Compound; Case; Functional; Remark; Result
hydrogen-covered germanium (111) surface; reaction SnCl2(g) + H* → SnHCl2* (insertion in a surface bond) at a surface Ge atom, 1.25 nm² cell; HSE06-D3(BJ)//r²SCAN+rVV10 with a ωB97M-V cluster correction; not checked against measurements; "activation barrier (from the adsorbed state) 1.45 eV; transition-state energy (relative to the separated reactants) 0.86 eV; reverse barrier 1.62 eV; overall barrier (largest rise from any state to a later one) 1.45 eV"
uncovered W(110) surface; "reaction NH2* → NH* + H* (ligand's decomposition on a metal; following NH3 → NH2* + H), 1.13 nm² cell"; r²SCAN+rVV10; not checked against measurements; "activation barrier 0.52 eV; reverse barrier 1.60 eV"
hydroxylated α-Al₂O₃(0001) slab carrying 15.3 bridging OH groups per square nanometre; "reaction O-H* + O-Ga(OH)2* → (O)2Ga(OH)* + H2O (condensation; following O-H* + GaMe3 → O-GaMe2* + CH4 and then O-GaMe2* + H2O → O-GaMe(OH)* + CH4 and then O-GaMe(OH)* + H2O → O-Ga(OH)2* + CH4; the grafted Ga is bonded to one O and one OH of the surface), 1.37 nm² cell"; HSE06-D3(BJ)//r²SCAN+rVV10; not checked against measurements; "activation barrier 0.84 eV; reverse barrier (from the adsorbed products) 0.48 eV"
amorphous Si₂N₂O surface bearing 1.7 NH₂ groups, 3.4 OH groups and 3.4 NH groups per square nanometer; "etch step (*O)Si(OH)3 + H2O(g) + H2O(g) → *OH + H2O(g) + Si(OH)4(g) (H2O breaking the last Si-O back bond, with a second H2O as the proton's relay; once the site has reacted with 2 H2O), at the Si that starts bonded to O at 1.62, O at 1.62, O at 1.63 and O at 1.63 Å, whose 1.62 Å bond breaks, 1.18 nm² cell"; HSE06-D3(BJ)//r²SCAN+rVV10; "r2SCAN+rVV10 missed its lab check on barriers; a higher saddle may lie on the way; its edge-sharing tetrahedra may be unusually reactive; one patch of a glass that a learned potential made; one site of one small amorphous model; the surface is metastable, as it has a lower form"; "activation barrier (from the adsorbed state) 1.07 eV; transition-state energy (relative to the separated reactants) -0.07 eV; reverse barrier (from the adsorbed products) 0.66 eV; overall barrier (largest rise from any state to a later one, desorption included) 2.06 eV"
clean GaN(101̄0) surface with one substitutional magnesium atom at the nearest like top-layer site not directly bonded to the reacting site; "reaction NH3(g) → NH2* + H* (dissociative adsorption; NH2 goes to the Ga atom and H to the N atom) at two bonded surface atoms (bare Ga and bare N), 1.32 nm² cell"; rev-vdW-DF2//r²SCAN+rVV10; "r2SCAN+rVV10 missed its lab check on barriers; the adsorbed state is at another site"; activation barrier (from the adsorbed state) 0.91 eV
In₂O₃ in non-crystalline form; reaction In-O + H2 → In-H + H-O of one molecule with one In-O bond, at one 2.23 Å bond picked as typical, with the attacked In bonded to 6 O, and the leaving O to 4 In at angles of 101°, 103° and 114° to the bond; rev-vdW-DF2 on r²SCAN+rVV10 geometries; "barely checked against measurements; a learned potential made the glass; other bonds change too; probably about 0.2 eV too low, to judge by coupled cluster on molecules; the search is unsure in glasses with a metal; reducing the cations instead may be far more favourable"; activation barrier (from the molecule's lowest state beside the bond) 0.54 eV
β-Si₃N₄(0001) slab capped with 6.0 NH₂/nm² and 6.0 NH/nm²; "etch step (*N)TiF3 + HCl(g) → *NH + TiClF3(g) (HCl breaking the last Ti-N back bond; once the site has reacted with 2 HF; Ti in place of the reacting Si atom; the site also has a dative bond to *NH; the site also has a dative bond to *NH2), 1.50 nm² cell"; RPBE//r²SCAN+rVV10; "r2SCAN+rVV10 missed its lab check on barriers; a higher saddle may lie on the way; a lower path may exist; a proton is already shared or passed in the adsorbed state; the reference surface relaxed to a lower form"; activation barrier (from the adsorbed state) 3.80 eV
uncovered AlN(101̄0) surface; reaction N2H4 → NHNH2* + H* (dissociative adsorption), 0.93 nm² cell; r²SCAN+rVV10; this method missed its lab check on barriers; "activation barrier (from the adsorbed state) 0.07 eV; transition-state energy (relative to the separated reactants) -2.61 eV; reverse barrier 0.70 eV"
Zr₂Al₂O₇ in non-crystalline form; reaction Zr-O + NH3 → Zr-NH2 + H-O of one molecule with one Zr-O bond, at one 2.17 Å bond picked as typical, with the attacked Zr bonded to 8 O, and the leaving O to 1 Al and 2 Zr at angles of 97° and 112° to the bond; PBE0-D3(BJ) on r²SCAN+rVV10 geometries; "barely checked against measurements; a learned potential made the glass; other bonds change too; probably about 0.2 eV too low, to judge by coupled cluster on molecules; the search is unsure in glasses with a metal; includes the molecule's move from another atom, where it may react more easily; the attacked bond doesn't fully break"; activation barrier (from the molecule's lowest state beside the bond) 2.57 eV
InF3(01-12); "ligand transfer F* + AlCl(CH3)2 → Cl* + AlF(CH3)2, which hands Cl to a top In atom (originally bonded to 6 F; already with 1 Cl in place of as many F), 1.17 nm² cell"; ωB97M-V//r²SCAN+rVV10; "r2SCAN+rVV10 missed its lab check on barriers; a barrierless path may exist; a higher saddle may lie on the way; a lower path may exist; other bonds change too; the barrier may be largely the molecule's release from another site"; "activation barrier (from the adsorbed state) 1.16 eV; transition-state energy (relative to the separated reactants) -0.95 eV; reverse barrier (from the adsorbed products) 1.50 eV"
hydroxylated α-cristobalite SiO₂(101) (single silanols, 4.9 OH/nm²); reaction O-H* + B(OiPr)3 → O-B(OiPr)2* + iPrOH (first ligand exchange), 1.63 nm² cell; rev-vdW-DF2//r²SCAN+rVV10; r2SCAN+rVV10 missed its lab check on barriers; "activation barrier (from the adsorbed state) 0.85 eV; transition-state energy (relative to the separated reactants) -0.09 eV; reverse barrier (from the adsorbed products) 1.03 eV; overall barrier (largest rise from any state to a later one, desorption included) 0.85 eV"
pristine rutile SnO₂(110); etch step Br2(g) → Br (on 1 O) + Br (on 1 Sn) (Br2 breaking its Br-Br bond), 1.29 nm² cell; r²SCAN+rVV10; "not checked against measurements; may be too low, as electrons may enter the slab's coarsely sampled conduction band; sensitive to the slab's thickness"; "activation barrier (from the adsorbed state) 0.32 eV; transition-state energy (relative to the separated reactants) -0.78 eV; reverse barrier 0.47 eV"
amorphous CaMgSi2O6; reaction Si-O + HF → Si-F + H-O of one molecule with one Si-O bond, at the bond with the lowest transition state found; r²SCAN+rVV10; "barely checked against measurements; a learned potential made the glass; probably about 0.2 eV too low, to judge by coupled cluster on molecules; the search is unsure in glasses with a metal; the molecule may have easier ways to react; the attacked bond doesn't fully break; includes the molecule's move from another atom, where it may react more easily"; activation barrier (from the molecule's lowest state beside the bond) 0.10 eV
OH-terminated anatase TiO₂(001) with 4.7 terminal OH groups per nm²; reaction OH* + N2H4 → NHNH2* + H2O (surface group's replacement), 1.28 nm² cell; r²SCAN+rVV10; "not checked against measurements; a barrierless path may exist"; "activation barrier (from the adsorbed state) 0.77 eV; transition-state energy (relative to the separated reactants) -0.35 eV; reverse barrier (from the adsorbed products) 0.06 eV; overall barrier (largest rise from any state to a later one, desorption included) 1.44 eV"
Si(100)-(2×1), with one H on each dimer atom; etch step (*Si)2(*SiH)Si• + NF3(g) → (*Si)2(*SiH)SiF + NF2(g) (the dangling bond taking F from NF3), 1.18 nm² cell; HSE06-D3(BJ)//r²SCAN+rVV10 with a CCSD(T) cluster correction; "this method missed its lab check on barriers; semilocal DFT tends to lower or remove radicals' barriers"; "activation barrier (from the adsorbed state) 0.34 eV; transition-state energy (relative to the separated reactants) 0.23 eV; reverse barrier (from the adsorbed products) 3.70 eV; overall barrier (largest rise from any state to a later one, desorption included) 0.34 eV"
uncovered Mo(110) surface; reaction CCTBA → CO* + C11H10Co2O5* (dissociative adsorption), 1.12 nm² cell; RPBE//r²SCAN+rVV10; "r2SCAN+rVV10 missed its lab check on barriers; a lower path may exist; the saddle may be that of another motion"; "activation barrier (from the adsorbed state) 0.34 eV; transition-state energy (relative to the separated reactants) -1.77 eV; reverse barrier 0.13 eV"
uncovered Ta(110) surface; reaction Mo(CO)6 → Mo(CO)5* + CO* (dissociative adsorption), 1.23 nm² cell; r²SCAN+rVV10; "this method missed its lab check on barriers; a higher saddle may lie on the way; the saddle covers only a later part of the step; the saddle may be that of another motion"; "activation barrier (from the adsorbed state) 2.16 eV; transition-state energy (relative to the separated reactants) -8.22 eV"
GaN(0001), 3/4 OH- and 1/4 H₂O-terminated at the surface Ga atoms; reaction O-H* + TiCl4 → O-TiCl3* + HCl (first ligand exchange), 1.05 nm² cell; RPBE//r²SCAN+rVV10; "r2SCAN+rVV10 missed its lab check on barriers; a higher saddle may lie on the way; other bonds change too; the polar slab has an unscreened field; the saddle may be that of another motion"; "activation barrier (from the adsorbed state) 1.11 eV; transition-state energy (relative to the separated reactants) 1.23 eV; reverse barrier (largest rise from a minimum to a saddle) 1.15 eV; overall barrier (largest rise from any state to a later one, desorption included) 1.23 eV"
fluorinated hexagonal wurtzite (P6_3mc) ZnO(101̄0) with 11.9 F/nm²; ligand transfer F* + MoO2Cl2 → Cl* + MoO2FCl, which hands Cl to a top Zn atom (originally bonded to 4 F and 1 O), 1.34 nm² cell; HSE06-D3(BJ)//r²SCAN+rVV10; "r2SCAN+rVV10 missed its lab check on barriers; a lower path may exist; other bonds change too; the surface is metastable, as it has a lower form"; "activation barrier (from the adsorbed state) 0.42 eV; transition-state energy (relative to the separated reactants) -0.50 eV; reverse barrier (from the adsorbed products) 0.01 eV"
Hf₂Si₂O₅N₂ in non-crystalline form; reaction Hf-O + H2 → Hf-H + H-O of one molecule with one Hf-O bond, at one 2.17 Å bond picked as typical, with the attacked Hf bonded to 6 O and 1 N, and the leaving O to 1 Si and 2 Hf at angles of 98° and 121° to the bond; PBE0-D3(BJ) on r²SCAN+rVV10 geometries; "barely checked against measurements; a learned potential made the glass; other bonds change too; probably about 0.2 eV too low, to judge by coupled cluster on molecules; the search is unsure in glasses with a metal; includes the molecule's move from another atom, where it may react more easily; the attacked bond doesn't fully break"; activation barrier (from the molecule's lowest state beside the bond) 1.48 eV
pristine tetragonal SrTiO₃(001) with SrO termination; etch step CCl4(g) → CCl3 (on 1 Sr) + Cl (on 2 Sr), where the CCl3 is held only through its Cl, with no bond from its C to the surface (CCl4 breaking its C-Cl bond), 1.21 nm² cell; HSE06-D3(BJ)//r²SCAN+rVV10; "not checked against measurements; a structure isn't fully relaxed; the path was followed in a higher electronic state"; "activation barrier (from the adsorbed state) 1.42 eV; transition-state energy (relative to the separated reactants) 0.60 eV; reverse barrier 0.22 eV; overall barrier (largest rise from any state to a later one) 1.42 eV"
otherwise adsorbate-free GaSb(110) surface; reaction Cl* + H* → HCl(g) (recombinative desorption) at two top atoms that face each other across a trough (Ga-Cl and Sb-H), 1.58 nm² cell; RPBE//r²SCAN+rVV10; r2SCAN+rVV10 missed its lab check on barriers; "activation barrier 0.47 eV; reverse barrier (from the adsorbed products) 0.09 eV; overall barrier (largest rise from any state to a later one, desorption included) 0.47 eV"
bare Co(0001); "reaction OH* → O* + H* (ligand's decomposition on a metal; following H2O → OH* + H), 0.84 nm² cell"; RPBE//r²SCAN+rVV10; not checked against measurements; "activation barrier 1.02 eV; reverse barrier 1.08 eV"
hydroxylated β-Ga₂O₃(010) with 5.8 terminal and 5.8 bridging OH/nm²; "reaction O-H* + O-Ga(NMe2)2* → (O)2Ga(NMe2)* + HNMe2 (later ligand exchange; following O-H* + Ga(NMe2)3 → O-Ga(NMe2)2* + HNMe2; the grafted Ga is bonded to one O and one OH of the surface), 1.37 nm² cell"; r²SCAN+rVV10; "this method missed its lab check on barriers; other bonds change too"; "activation barrier (from an intermediate) 0.39 eV; reverse barrier (from an intermediate) 0.18 eV; overall barrier (largest rise from any state to a later one, desorption included) 1.11 eV"